DFT results

At the HISS level, a (010)-oriented TaW$_{3}$ surface (space group #71) (9.0 Å thin film) shows a calculated band gap of 0.00 eV. At the HISS level, a (110)-oriented Al$_{2}$PAs surface (space group #122) (9.8 Å thin film) shows a calculated band gap of 1.86 eV. According to HISS, a (110)-oriented slab of Cr$_{4}$Al (thickness ≈ 9 Å, indexed as {310} in the underlying cubic cell, Mo substituted for the outermost Cr) has a calculated band gap of 0.00 eV. At the DFT (PBEsol) level, a (100)-oriented SrPdRuGe$_{2}$ surface (space group #119) (4.2 Å thin film) shows a calculated band gap of 0.00 eV. According to r2SCAN meta-GGA, Cs2MgPbAsP (space group Pmm2) has a calculated band gap of 0.00 eV. According to optB88-vdW, a (010)-oriented Li$_{2}$Ba$_{2}$ZrS$_{5}$ surface (space group #12) (8.0 Å thin film) has a calculated band gap of 2.12 eV. At the HSEsol level, a (100)-oriented LiSrBi surface (space group #62) (16.2 Å thin film) (remark: doubtful: the cells may differ in a second way, such as a distortion that only some of them made, so their differences needn't come from the stated change) shows a calculated band gap of 0.91 eV. At the BEEF-vdW level, SrIr$_{2}$CuGa$_{4}$ (space group #166) shows a calculated band gap of 0.00 eV. According to DFT (PBEsol), a (0001)-oriented NpCl$_{3}$ surface (space group #176) (6.3 Å thin film) (remark: doubtful) has a calculated band gap of 0.17 eV. According to HSE06 hybrid DFT, a (100)-oriented MoGeSi surface (space group #129) (8.5 Å thin film) has a calculated band gap of 0.00 eV. At the HSE06 hybrid DFT level, a (101)-oriented slab of Y$_{3}$Rh$_{2}$Sn (~10 Å thick, indexed on the ordered crystal's axes, outermost Rh replaced by Ir) shows a calculated band gap of 0.00 eV. According to r2SCAN meta-GGA, the (001) surface of MnB (space group Cmcm) (13.2 Å film) has a calculated band gap of 0.00 eV. Measurements on bulk MnB (Pnma) find a band gap of 0 eV (a metal, no gap).